Calculated properties

| compound | system | functional | remark | result |
|---|---|---|---|---|
| amorphous multicomponent oxide with In, Ga and Zn cations in a mole ratio of 5:1:3 | In atom (with a share of the trapped electrons; neighbours O at 2.17, 2.21 and 2.30 Å; nearest metal In at 2.94 Å; 1.35 Å from the defect) at an O vacancy (charge 0; the missing O was bonded to 2 In and 1 Zn; nearest metals In at 1.4 Å, In at 2.1 Å, Zn at 2.2 Å, In at 3.2 Å and Zn at 3.3 Å) | r2SCAN | a learned potential made the glass | gain ΔNs in sphere-integrated s-state occupation, referenced to the same atom in the defect-free system 0.22 |
| gas-phase reaction GaBr3 + NH3 → GaBr2(NH2) + HBr | - | CCSD(T)//ωB97M-V | not checked against measurements; the saddle lies below the separated products; the barrier from the reactants' complex may be much higher | ΔH‡ (298 K), one step, relative to separated reactants 48.6 kJ mol⁻¹ |